DFT results

r2SCAN gives CaNiAsN [P4/nmm] a cell volume per atom of 15 A^3/atom.
r²SCAN+rVV10 predicts that NaGaThCl6 [P4_2nm, #102] has a cell volume per atom of 30 A^3/atom.
r2SCAN predicts that Y2NiSb [Pnma] has a cell volume per atom of 24 A^3/atom.
r2SCAN predicts that LaPdSn3 [I4mm] has a cell volume per atom of 26 A^3/atom.